Q: What does DFT (r2SCAN) give for Mn2Co4Zn3 in P-3m1?
A: The electrons per atom (filled shells, Mn 3d) is 5.8, the band centre from the Fermi level (filled shells, Mn 3d) is -2.10 eV, the electrons per atom (filled shells, Co 3d) is 7.9, the band centre from the Fermi level (filled shells, Co 3d) is -1.98 eV, the electrons per atom (filled shells, Zn 3d) is 9.9 and the band centre from the Fermi level (filled shells, Zn 3d) is -7.35 eV.

Q: What does r2SCAN+rVV10 give for C2H10AlB5N2O10 in Pc, #7?
A: The electrons per atom (filled shells, N 2p) is 3.9, the band centre from the valence band top (filled shells, N 2p) is -6.56 eV, the electrons per atom (filled shells, H 1s) is 0.6, the band centre from the valence band top (filled shells, H 1s) is -5.72 eV, the electrons per atom (filled shells, Al 3p) is 0.7 and the band centre from the valence band top (filled shells, Al 3p) is -3.71 eV.

Q: What does r2SCAN+rVV10 give for GeTeSe in P1, #1?
A: The electrons per atom (filled shells, Ge 4s) is 1.4, the band centre from the valence band top (filled shells, Ge 4s) is -9.72 eV, the electrons per atom (filled shells, Ge 4p) is 2.4, the electrons per atom (filled shells, Te 5s) is 1.8, the band centre from the valence band top (filled shells, Te 5s) is -11.11 eV and the electrons per atom (filled shells, Te 5p) is 4.1.

Q: What does r2SCAN+U give for HfV3O9 in Cc, #9?
A: The electrons per atom (filled shells, Hf 5d) is 1.6, the band centre from the valence band top (filled shells, Hf 5d) is -5.22 eV, the electrons per atom (filled shells, V 3d) is 2.9, the band centre from the valence band top (filled shells, V 3d) is -5.18 eV, the electrons per atom (filled shells, O 2p) is 4.8 and the band centre from the valence band top (filled shells, O 2p) is -4.35 eV.

Task: estimate the r2SCAN+rVV10 result for La8P3OS4 in R-3m, #166.
Answer: electrons per atom (filled shells, O 2p) 4.9, band centre from the Fermi level (filled shells, O 2p) -4.40 eV, electrons per atom (filled shells, S 3p) 4.5 and band centre from the Fermi level (filled shells, S 3p) -4.44 eV

Q: What does DFT (r2SCAN) give for PtAuSb in C2/m, #12?
A: The electrons per atom (filled shells, Pt 5d) is 9.1, the band centre from the Fermi level (filled shells, Pt 5d) is -3.40 eV, the electrons per atom (filled shells, Au 5d) is 9.7, the band centre from the Fermi level (filled shells, Au 5d) is -4.42 eV, the electrons per atom (filled shells, Sb 5s) is 1.8 and the band centre from the Fermi level (filled shells, Sb 5s) is -9.51 eV.

Task: estimate the DFT (r2SCAN) result for SrAgGe2O6 in C2/c, #15.
Answer: electrons per atom (filled shells, O 2p) 5.1 and band centre from the valence band top (filled shells, O 2p) -2.64 eV

Q: What does DFT (r2SCAN) give for ordered Cu2Te2.5Se0.5 in Pmmn, #59?
A: The electrons per atom (filled shells, Se 4p) is 4.8 and the band centre from the Fermi level (filled shells, Se 4p) is -3.30 eV.

Task: estimate the DFT (r2SCAN) result for PbBiO(AsO4) in C2/m, #12.
Answer: electrons per atom (filled shells, O 2p) 5.0 and band centre from the valence band top (filled shells, O 2p) -2.58 eV

Q: What does r2SCAN+rVV10 give for C2H2AgN3 in P-1, #2?
A: The electrons per atom (filled shells, Ag 4d) is 9.8, the band centre from the valence band top (filled shells, Ag 4d) is -1.87 eV, the electrons per atom (filled shells, C 2p) is 2.5, the band centre from the valence band top (filled shells, C 2p) is -5.80 eV, the electrons per atom (filled shells, N 2p) is 3.6 and the band centre from the valence band top (filled shells, N 2p) is -4.64 eV.

Task: estimate the DFT (r2SCAN) result for Nb4CuC2S in P-6m2, #187.
Answer: electrons per atom (filled shells, Nb 4d) 4.1, band centre from the Fermi level (filled shells, Nb 4d) -3.52 eV, electrons per atom (filled shells, Cu 3d) 9.6, band centre from the Fermi level (filled shells, Cu 3d) -2.97 eV, electrons per atom (filled shells, C 2p) 3.2 and band centre from the Fermi level (filled shells, C 2p) -4.78 eV

Q: What does r2SCAN+rVV10 give for C16H13NO2 in P-1, #2?
A: The electrons per atom (filled shells, C 2p) is 2.8, the band centre from the valence band top (filled shells, C 2p) is -5.45 eV, the electrons per atom (filled shells, H 1s) is 0.7, the band centre from the valence band top (filled shells, H 1s) is -6.09 eV, the electrons per atom (filled shells, O 2p) is 4.3 and the band centre from the valence band top (filled shells, O 2p) is -5.60 eV.

Task: estimate the r2SCAN+rVV10 result for C3H13Cl2N3OPt in P-1, #2.
Answer: electrons per atom (filled shells, C 2p) 2.8, band centre from the valence band top (filled shells, C 2p) -6.87 eV, electrons per atom (filled shells, O 2p) 4.7, band centre from the valence band top (filled shells, O 2p) -4.65 eV, electrons per atom (filled shells, Cl 3p) 5.5 and band centre from the valence band top (filled shells, Cl 3p) -3.42 eV

Q: What does r2SCAN+rVV10 give for C16H15NO2 in P1?
A: The electrons per atom (filled shells, N 2p) is 3.8 and the band centre from the valence band top (filled shells, N 2p) is -5.39 eV.

Task: estimate the DFT (r2SCAN) result for Zr3Sn4Sb2 in C2, #5.
Answer: electrons per atom (filled shells, Zr 4d) 3.3, band centre from the Fermi level (filled shells, Zr 4d) -2.11 eV, electrons per atom (filled shells, Sn 5s) 1.4, band centre from the Fermi level (filled shells, Sn 5s) -7.46 eV, electrons per atom (filled shells, Sn 5p) 2.6 and band centre from the Fermi level (filled shells, Sn 5p) -3.38 eV

Task: estimate the DFT (r2SCAN) result for HfRu4Ga3 in Pmmm.
Answer: electrons per atom (filled shells, Hf 5d) 2.8, band centre from the Fermi level (filled shells, Hf 5d) -3.05 eV, electrons per atom (filled shells, Ru 4d) 7.5, band centre from the Fermi level (filled shells, Ru 4d) -2.15 eV, electrons per atom (filled shells, Ga 4s) 1.0 and band centre from the Fermi level (filled shells, Ga 4s) -7.34 eV

Task: estimate the DFT (r2SCAN) result for YRuAl in Pnma, #62.
Answer: electrons per atom (filled shells, Y 4d) 2.0, band centre from the Fermi level (filled shells, Y 4d) -2.34 eV, electrons per atom (filled shells, Ru 4d) 7.7, band centre from the Fermi level (filled shells, Ru 4d) -1.95 eV, electrons per atom (filled shells, Al 3p) 2.0 and band centre from the Fermi level (filled shells, Al 3p) -2.95 eV

Task: estimate the DFT (r2SCAN) result for La2Rh3InGe4 in P-4m2, #115.
Answer: electrons per atom (filled shells, La 5d) 2.1, band centre from the Fermi level (filled shells, La 5d) -2.49 eV, electrons per atom (filled shells, La 4f) 0.2, band centre from the Fermi level (filled shells, La 4f) -1.71 eV, electrons per atom (filled shells, Rh 4d) 8.4 and band centre from the Fermi level (filled shells, Rh 4d) -2.45 eV

Task: estimate the DFT (r2SCAN) result for Hf3Pd2Si4 in C2/m, #12.
Answer: electrons per atom (filled shells, Hf 5d) 3.2, band centre from the Fermi level (filled shells, Hf 5d) -2.85 eV, electrons per atom (filled shells, Pd 4d) 9.2, band centre from the Fermi level (filled shells, Pd 4d) -4.61 eV, electrons per atom (filled shells, Si 3p) 2.9 and band centre from the Fermi level (filled shells, Si 3p) -4.28 eV

Q: What does r2SCAN+U give for CoTiV4O12 in C2, #5?
A: The electrons per atom (filled shells, Co 3d) is 7.1, the band centre from the valence band top (filled shells, Co 3d) is -3.27 eV, the electrons per atom (filled shells, Ti 3d) is 1.8, the band centre from the valence band top (filled shells, Ti 3d) is -4.85 eV, the electrons per atom (filled shells, V 3d) is 2.9 and the band centre from the valence band top (filled shells, V 3d) is -4.29 eV.

Q: What does DFT (r2SCAN) give for AgAu7Ga2Sn2 in I4/mmm, #139?
A: The electrons per atom (filled shells, Ag 4d) is 9.9, the band centre from the Fermi level (filled shells, Ag 4d) is -4.52 eV, the electrons per atom (filled shells, Au 5d) is 9.6, the band centre from the Fermi level (filled shells, Au 5d) is -4.82 eV, the electrons per atom (filled shells, Ga 4s) is 1.5 and the band centre from the Fermi level (filled shells, Ga 4s) is -6.03 eV.

Task: estimate the DFT (r2SCAN) result for CoGe2 in Cmce.
Answer: electrons per atom (filled shells, Co 3d) 8.0, band centre from the Fermi level (filled shells, Co 3d) -1.80 eV, electrons per atom (filled shells, Ge 4s) 1.4, band centre from the Fermi level (filled shells, Ge 4s) -8.81 eV, electrons per atom (filled shells, Ge 4p) 2.7 and band centre from the Fermi level (filled shells, Ge 4p) -4.21 eV

Task: estimate the DFT (r2SCAN) result for YPS4 in I41/acd.
Answer: electrons per atom (filled shells, Y 4d) 1.6, electrons per atom (filled shells, P 3p) 2.8, electrons per atom (filled shells, S 3p) 4.6 and band centre from the valence band top (filled shells, S 3p) -2.29 eV

Q: What does DFT (r2SCAN) give for Ba2Ag3In2 in Cmcm, #63?
A: The electrons per atom (filled shells, Ba 5p) is 6.0, the band centre from the Fermi level (filled shells, Ba 5p) is -14.17 eV, the electrons per atom (filled shells, Ag 4d) is 9.9, the band centre from the Fermi level (filled shells, Ag 4d) is -5.02 eV, the electrons per atom (filled shells, In 5s) is 1.4 and the band centre from the Fermi level (filled shells, In 5s) is -5.32 eV.

Q: What does r2SCAN+rVV10 give for Y4SbTeSe2 in P2/m, #10?
A: The electrons per atom (filled shells, Y 4d) is 2.2, the electrons per atom (filled shells, Sb 5s) is 1.5, the band centre from the Fermi level (filled shells, Sb 5s) is -10.02 eV, the electrons per atom (filled shells, Sb 5p) is 3.9, the band centre from the Fermi level (filled shells, Sb 5p) is -3.01 eV and the electrons per atom (filled shells, Te 5s) is 1.6.

Task: estimate the DFT (r2SCAN) result for Tm10S19 in P4_2/n, #86.
Answer: electrons per atom (filled shells, Tm 5d) 1.9, electrons per atom (filled shells, S 3p) 4.6 and band centre from the valence band top (filled shells, S 3p) -3.22 eV

Q: What does r2SCAN+rVV10 give for Sn4BiSb2 in R-3m?
A: The electrons per atom (filled shells, Bi 6p) is 3.3, the band centre from the Fermi level (filled shells, Bi 6p) is -2.75 eV, the electrons per atom (filled shells, Sb 5s) is 1.6, the band centre from the Fermi level (filled shells, Sb 5s) is -9.27 eV, the electrons per atom (filled shells, Sb 5p) is 3.4 and the band centre from the Fermi level (filled shells, Sb 5p) is -3.01 eV.

Q: What does DFT (r2SCAN) give for ZrRh4Zn2Ga in P4/mmm?
A: The electrons per atom (filled shells, Zr 4d) is 3.0, the band centre from the Fermi level (filled shells, Zr 4d) is -3.12 eV, the electrons per atom (filled shells, Rh 4d) is 8.5, the band centre from the Fermi level (filled shells, Rh 4d) is -2.57 eV, the electrons per atom (filled shells, Zn 3d) is 10 and the band centre from the Fermi level (filled shells, Zn 3d) is -7.12 eV.

Q: What does DFT (r2SCAN) give for La2ZnZrO6 in R-3?
A: The electrons per atom (filled shells, Zr 4d) is 1.8, the band centre from the valence band top (filled shells, Zr 4d) is -3.07 eV, the electrons per atom (filled shells, O 2p) is 4.9 and the band centre from the valence band top (filled shells, O 2p) is -2.11 eV.

Q: What does r2SCAN+rVV10 give for Cs3Zn(NO3)I4 in Pnma?
A: The electrons per atom (filled shells, I 5p) is 5.6, the band centre from the valence band top (filled shells, I 5p) is -0.94 eV, the electrons per atom (filled shells, O 2p) is 4.5 and the band centre from the valence band top (filled shells, O 2p) is -3.38 eV.

Task: estimate the r2SCAN+rVV10 result for Sr2ZnAs in Amm2.
Answer: electrons per atom (filled shells, Zn 3d) 10, band centre from the Fermi level (filled shells, Zn 3d) -7.47 eV, electrons per atom (filled shells, As 4s) 1.8, band centre from the Fermi level (filled shells, As 4s) -10.91 eV, electrons per atom (filled shells, As 4p) 4.9 and band centre from the Fermi level (filled shells, As 4p) -2.61 eV

Task: estimate the DFT (r2SCAN) result for La9Rh4Ir2 in P-3c1.
Answer: electrons per atom (filled shells, La 5d) 2.0, band centre from the Fermi level (filled shells, La 5d) -2.14 eV, electrons per atom (filled shells, La 4f) 0.2, band centre from the Fermi level (filled shells, La 4f) -2.15 eV, electrons per atom (filled shells, Rh 4d) 8.4 and band centre from the Fermi level (filled shells, Rh 4d) -2.54 eV